r2SCAN+rVV10 with HSE06 band edges predicts that the NbRu(111)/PdP2O6(210) interface (remark: this method failed a lab check: a barrier's change between two metals on one substrate) has an n-type barrier height of 3.08 eV and a p-type barrier height of 0.87 eV.
hybrid DFT (HSE06) predicts that substitutional C on the Si site at the TiSi(010)/Si(110) interface (1.59×10¹⁴ atoms/cm²) (remark: another sort of site lies lower; an idealized interface; the same calculation in r2SCAN failed its lab check) has a barrier height for electrons (Φ_B,n) of 0.47 eV and a barrier height for hole injection from the contact of 0.68 eV.
r2SCAN with HSE06 band edges predicts that 3C-SiC(100) contacted by NbGa3 (remark: this method failed its lab check) has an n-type barrier height of 0.43 eV and a p-type barrier height of 1.79 eV.
r2SCAN with HSE06 band edges predicts that 4H-SiC(0001) contacted by YB12 (remark: this method failed its lab check) has an n-type barrier height of 2.48 eV and a p-type barrier height of 0.66 eV.